Task: estimate the r2SCAN result for rhodium diffusion by exchange with a vacancy in molybdenum (Im3̄m, #229) (substitutional on the Mo site, paired with V_Mo) (remark: this method missed its lab check on differences between solutes).
Answer: activation energy of diffusion with equilibrium vacancies 3.88 eV and extrinsic diffusion activation energy (fixed vacancy concentration) 0.77 eV

Q: What does harmonic transition-state theory on r2SCAN+rVV10//rev-vdW-DF2 give for the surface reaction Si₃H₈* → SiH₃SiH₂SiH₂* + H* on the Ni-terminated δ-Ni₂Si(100) surface (axes b < a < c) (remark: the same calculation in rev-vdW-DF2 missed its lab check on barriers; the barrier may be too low, as DFT didn't follow the whole path; it probably has a faster way to split)?
A: The log10 of the reaction probability per gas-surface collision at 300 °C is 0.0.

Task: estimate the r2SCAN+rVV10 result for the reaction N-H* + SiH2I2 → N-SiH2I* + HI (first ligand exchange) on β-Si3N4(0001) with 6.0 NH2 and 6.0 NH per nm² (1.50 nm² cell).
Answer: Si-N bond length of the newly formed bond in the product 1.68 Å

Task: estimate the r2SCAN result for interstitial H in amorphous In-Ga-Zn oxide (In:Ga:Zn = 1:1:4) (charge 0, with H bonded to Zn at 1.78 Å, Zn at 1.79 Å, and 2.38 Å from the nearest O) (remark: a learned potential made the glass).
Answer: Bader atomic charge of H -0.20 e

Task: estimate the r2SCAN result for a Ga atom (neighbours O at 1.79, 1.80 and 1.85 Å; H at 1.68 Å; nearest metal Zn at 2.96 Å; 1.64 Å from the defect) at an O vacancy holding one H (charge +1; as H on metal; the missing O was bonded to 2 In, 1 Ga and 1 Zn; nearest metals Ga at 1.6 Å, Zn at 2.0 Å, In at 2.2 Å, In at 2.6 Å and Zn at 3.3 Å) in melt-quenched amorphous InGaZnO₄ (quench rate 3 K/ps) (remark: such values missed their lab check; a learned potential made the glass).
Answer: ⁷¹Ga quadrupole coupling constant (C_Q) 21.8 MHz and EFG asymmetry parameter η 0.82

Q: What does CCSD(T)//ωB97X-D3(BJ) give for the gas-phase dissociative electron attachment e⁻ + InH2(SiMe3) → InH2 + SiMe3⁻ (remark: not checked against measurements)?
A: The thermochemical onset at 0 K is 1.78 eV.

Q: What does r2SCAN+rVV10 on rescaled r2SCAN geometries give for hydrogen trapped by the nitrogen vacancy in tantalum nitride (P6̄2m, #189) (remark: not checked against measurements)?
A: The common logarithm of the vacancy content per matrix atom that puts half of the H in H–vacancy complexes at 100 °C is -11.3, the common logarithm of the vacancy content per matrix atom that puts half of the H in H–vacancy complexes at 400 °C is -6.7 and the common logarithm of the vacancy content per matrix atom that puts half of the H in H–vacancy complexes at 800 °C is -4.5.

Task: estimate the HSE06 ΔSCF on r2SCAN+rVV10 geometries result for a C atom (in C5H2F6O2; bonded to O and 2 C, and to Si of the surface) of reacted hexafluoroacetylacetone (enol) (inserted into a surface Si-Si bond) on Si(100)-(2×1), with one OH and one H on each dimer, and every OH on the same side of the row (coverage 0.85 per nm²) (remark: its lab check passed, but had no case like this; other products may be lower).
Answer: EB(C 1s) (adsorbate-free surface E_vac = 0, calibrated to one experimental line) 291.42 eV

Task: estimate the r2SCAN result for copper diffusion by exchange with a vacancy in molybdenum phosphide (P6̄m2, #187) (substitutional on the P site, paired with V_P) (remark: not checked against measurements).
Answer: Eb(solute–vacancy), with Eb > 0 for attraction -0.02 eV

Task: estimate the HSE06-D3//r2SCAN+rVV10 result for PhSH adsorbed on amorphous SiO2 with 2.1 OSiMe3 and 2.1 OH per nm² (coverage 0.69 per nm², intact) (remark: not checked against measurements; one small patch, and a learned potential made the glass).
Answer: adsorption energy, negative when adsorption is favourable -0.73 eV

Q: What does LDA give for antipolar orthorhombic Pbca HfO₂ (-1% biaxial strain relative to the polar phase's (111) plane, lowest-energy orientation for this phase) (remark: not checked against measurements)?
A: The smallest of the three pseudocubic lattice parameters is 4.939 Å, the pseudocubic lattice parameter bpc, with apc ≤ bpc ≤ cpc is 4.983 Å and the longest pseudocubic axis is 5.159 Å.

Task: estimate the r2SCAN+rVV10 result for Al(NMe2)3 adsorbed on Si0.5Ge0.5(100)-(2×1), with one H on each dimer atom (0.82 intact molecules per nm²) (remark: not checked against measurements; one random arrangement of the alloy; counts from the monomer, though the vapour can be largely dimers; at best metastable, as a reacted form is lower in r2SCAN+rVV10).
Answer: adsorption energy, negative when adsorption is favourable -0.65 eV

Q: What does r2SCAN+rVV10//rev-vdW-DF2 give for cyclo[C(CH₂CH₃)(SiH₂)CHCHCHCH]* -> cyclo[C(CH₂CH₃)(SiH)CHCHCHCH]* + H* on Si-terminated NiSi₂(111) (remark: the same calculation in rev-vdW-DF2 missed its lab check)?
A: The activation barrier relative to the adsorbed reactant is 0.49 eV.

Q: What does PBEsol give for Ir_Ru at a basal <a>-type edge dislocation in ruthenium (P6₃/mmc, #194) (b = 1/3⟨11-20⟩, line direction ⟨1-100⟩, slip plane (0001), one defect per 9.3 Å of dislocation line) (remark: the same calculation in r2SCAN missed its lab check in other metals)?
A: The dislocation binding energy Eb (Eb > 0 means attraction) is 0.06 eV.

Task: estimate the r2SCAN result for molybdenum in place of an tantalum atom in amorphous Ru₅₀Ta₅₀ (mean across local environments, one per site) (remark: a learned potential made the glass).
Answer: QTAIM charge of Mo 0.31 e, volume assigned to molybdenum by Bader partitioning of the charge density 15.6 Å^3, m_Mo 0.0 Bohr magnetons and distance from Mo to its nearest neighbor 2.58 Å

Q: What does harmonic transition-state theory on RPBE//rev-vdW-DF2 give for the reaction HCl* → Cl* + H* on Si-terminated C54-TiSi2(111) precovered with 8.8 Si per nm² (A = 1.36 nm²)?
A: The decadic logarithm of the forward rate coefficient in s⁻¹ at 200 °C is 7.5, the decadic logarithm of the forward rate coefficient in s⁻¹ at 300 °C is 8.2, the decadic logarithm of the forward rate coefficient in s⁻¹ at 400 °C is 8.8, the log10 of the reverse rate coefficient in s⁻¹ per surface site at 300 °C, for unit coverages of the reacting species is 1.5 and the log10 of the reaction probability per gas-surface collision at 300 °C is -6.4.